Within rev-vdW-DF2, Ga2B3N4As (space group Imm2) is found to have a density of states within about 0.2 eV of the Fermi level of 0.155 states/eV per atom. 3R-Nb2CS2 (-0.8% [11-20] uniaxial strain) was studied in mBEEF, where its density of states within about 0.2 eV of the Fermi level equals 0.307 states/eV per atom. Within r²SCAN, CoAuSn (space group #139) is found to have a density of states within about 0.2 eV of the Fermi level of 0.695 states/eV per atom. Within DFT-LDA, Zn8Sn (space group #139) is found to have a density of states within about 0.2 eV of the Fermi level of 0.287 states/eV per atom. Within mBEEF, V2CoNiSi2 (space group #115) (+0.5% equibiaxial strain in (001)) is found to have a density of states within about 0.2 eV of the Fermi level of 0.512 states/eV per atom and a largest spin moment on one atom of 0.648 μB. Within v2-sregTM, Ta6PtAl (space group Pm-3) (on the lattice of V6PtAl) is found to have a density of states within about 0.2 eV of the Fermi level of 1.091 states/eV per atom. Within GGA-PBEsol, ScTiNi2 (space group P4/mmm) is found to have a density of states within about 0.2 eV of the Fermi level of 1.026 states/eV per atom and a mean Fermi velocity of 3.191 10⁵ m/s. Within BEEF-vdW, Zr5TaSi4 (space group #83) (+2.4% biaxial strain parallel to (001), zero out-of-plane strain) is found to have a density of states within about 0.2 eV of the Fermi level of 0.678 states/eV per atom. Within r²SCAN, TiSe3 (space group #63) is found to have a density of states within about 0.2 eV of the Fermi level of 0.068 states/eV per atom. Within vdW-DF-C09, PdCuAuIn (space group #47) (under 4.5 GPa pressure) is found to have a density of states within about 0.2 eV of the Fermi level of 0.369 states/eV per atom and a mean Fermi velocity of 7.610 10⁵ m/s. CrIr7 (space group #225) was studied in PBEsol+SOC, where its density of states within about 0.2 eV of the Fermi level equals 0.912 states/eV per atom, its largest spin moment on one atom equals 1.806 μB and its largest orbital moment on one atom, in size equals 0.069 μB. Within r²SCAN, Ta3TiC2Pb2 (space group P3m1) (on the lattice of Ta3TiC2Ge2) is found to have a density of states within about 0.2 eV of the Fermi level of 0.357 states/eV per atom, a shear modulus (Hill average) of 127.3 GPa, a Young's modulus (Hill average) of 335.2 GPa, an elastic constant C11 of 405.5 GPa, an elastic constant C12 of 196.6 GPa and an elastic constant C13 of 277.7 GPa.